beta-silicon nitride in P6$_3$/m, no. 176, Mg$_\text{Si}$-Ti$_\text{Si}$, net spin 0 μB at charge -2 and 1 μB at charge -3 | HSE (remark: the pair isn't bound at some charges; such barriers missed their lab check, and real ones can be far lower) | classical capture barrier from the configuration-coordinate curves (electron capture at charge -2): 0.00 eV | Marcus capture barrier (electron capture at charge -2): 0.00 eV
monoclinic hafnium oxide in P2$_1$/c, no. 14, Ba$_\text{Hf}$-Ta$_\text{Hf}$, net spin 1 μB at charge 0 and 0 μB at charge -1, in a metastable form at charge -1 | HSE (remark: one charge is never the lowest (negative U); the host also self-traps holes; from an extrapolated curve; such barriers missed their lab check, and real ones can be far lower) | classical capture barrier from the configuration-coordinate curves (hole capture at charge -1): 0.01 eV
monoclinic zirconia in P2$_1$/c, no. 14, Ta$_\text{Zr}$ center, net spin 0 μB at charge +1 and 1 μB at charge 0 | r²SCAN (remark: from an extrapolated curve; such barriers missed their lab check, and real ones can be far lower) | classical capture barrier from the configuration-coordinate curves (electron capture at charge +1): 0.03 eV | Marcus capture barrier (electron capture at charge +1): 0.04 eV
β-gallium oxide in C2/m, no. 12, F$_\text{O}$-V$_\text{Ga}$, on the Ga site with 4 O neighbours at a mean 1.84 Å and the O site with 3 Ga neighbours at a mean 1.91 Å, net spin 1 μB at charge -1 and 0 μB at charge -2, in a metastable form at charge -2 | HSE (remark: the host also self-traps holes; from an extrapolated curve; such barriers missed their lab check, and real ones can be far lower) | classical capture barrier from the configuration-coordinate curves (hole capture at charge -2): 0.26 eV
wurtzite AlN in P63mc, Ag on Al's site, net spin 3 μB at charge +1 and 2 μB at charge 0 | r²SCAN (remark: such barriers missed their lab check, and real ones can be far lower) | classical capture barrier from the configuration-coordinate curves (hole capture at charge 0): 0.01 eV | Marcus capture barrier (hole capture at charge 0): 0.01 eV
HfZrO4 in Pc, Ti on Hf's site, net spin 0 μB at charge 0 and 1 μB at charge -1 | HISS (remark: such barriers missed their lab check, and real ones can be far lower) | classical capture barrier from the configuration-coordinate curves (electron capture at charge 0): 0.37 eV | Marcus capture barrier (electron capture at charge 0): 0.39 eV
anatase titanium dioxide, Y$_\text{Ti}$ center, net spin 2 μB at charge +1 and 1 μB at charge 0 | HSE (remark: the same atoms are lower as another defect; the host also self-traps holes; from an extrapolated curve; such barriers missed their lab check, and real ones can be far lower) | classical capture barrier from the configuration-coordinate curves (hole capture at charge 0): 0.04 eV | Marcus capture barrier (hole capture at charge 0): 0.05 eV
zinc-blende GaSb in F-43m, Ti on Ga's site, net spin 1 μB at charge 0 and 2 μB at charge -1 | HSE (remark: from an extrapolated curve; such barriers missed their lab check, and real ones can be far lower) | classical capture barrier from the configuration-coordinate curves (hole capture at charge -1): 0.86 eV
rock-salt magnesium oxide, B$_\text{Mg}$ center, net spin 1 μB at charge 0 and 0 μB at charge -1 | r²SCAN (remark: one vibration describes it poorly; such barriers missed their lab check, and real ones can be far lower) | classical capture barrier from the configuration-coordinate curves (electron capture at charge 0): 0.74 eV
zinc-blende gallium arsenide, Pd$_\text{Ga}$ center, net spin 2 μB at charge +1 and 3 μB at charge 0 | HISS (remark: the spin is unsure; such barriers missed their lab check, and real ones can be far lower) | classical capture barrier from the configuration-coordinate curves (hole capture at charge 0): 0.00 eV | Marcus capture barrier (hole capture at charge 0): 0.00 eV
monoclinic IGZO in P2/m, no. 10, N$_\text{O}$-V$_\text{Zn}$, with its cations ordered, on the O site with 3 In + 1 Zn neighbours at a mean 2.12 Å, and after taking an electron on the O site with 2 Ga + 2 Zn neighbours at a mean 1.99 Å, net spin 0 μB at charge +3 and 1 μB at charge +2 | HSE (remark: it has rearranged away from the named sites; the same atoms are lower as another defect; such barriers missed their lab check, and real ones can be far lower) | classical capture barrier from the configuration-coordinate curves (hole capture at charge +2): 0.01 eV
hexagonal gallium nitride, Mn$_\text{Ga}$-H$_\text{i}$, net spin 4 μB at charge +1 and 5 μB at charge 0 | HISS (remark: from an extrapolated curve; such barriers missed their lab check, and real ones can be far lower) | classical capture barrier from the configuration-coordinate curves (hole capture at charge 0): 0.07 eV
3C-silicon carbide in F$\bar{4}$3m, no. 216, Ru$_\text{Si}$ center, net spin 1 μB at charge +1 and 0 μB at charge 0 | r²SCAN (remark: such barriers missed their lab check, and real ones can be far lower) | classical capture barrier from the configuration-coordinate curves (electron capture at charge +1): 1.07 eV | Marcus capture barrier (electron capture at charge +1): 1.09 eV | classical capture barrier from the configuration-coordinate curves (hole capture at charge 0): 0.15 eV | Marcus capture barrier (hole capture at charge 0): 0.14 eV
hexagonal La2O3 in P-3m1, vanadium (V, which isn't a vacancy) on La's site, net spin 1 μB at charge +1 and 2 μB at charge 0 | HSE (remark: such barriers missed their lab check, and real ones can be far lower) | classical capture barrier from the configuration-coordinate curves (electron capture at charge +1): 0.12 eV | Marcus capture barrier (electron capture at charge +1): 0.11 eV
zincite (zinc oxide), Mg$_\text{Zn}$-V$_\text{O}$, net spin 0 μB at charge +2 and 1 μB at charge +1 | r²SCAN (remark: one charge is never the lowest (negative U); the pair isn't bound at some charges; from an extrapolated curve; such barriers missed their lab check, and real ones can be far lower) | classical capture barrier from the configuration-coordinate curves (electron capture at charge +2): 0.16 eV | Marcus capture barrier (electron capture at charge +2): 0.17 eV | Marcus capture barrier (hole capture at charge +1): 0.00 eV
cubic yttrium oxide in Ia$\bar{3}$, no. 206, Zn$_\text{Y}$ center, on the Y site with 6 O neighbours at a mean 2.28 Å, net spin 0 μB at charge -1 and 1 μB at charge -2 | HSE (remark: it has rearranged away from the named sites; one charge is never the lowest (negative U); one vibration describes it poorly; from an extrapolated curve; such barriers missed their lab check, and real ones can be far lower) | classical capture barrier from the configuration-coordinate curves (electron capture at charge -1): 0.37 eV | Marcus capture barrier (electron capture at charge -1): 0.36 eV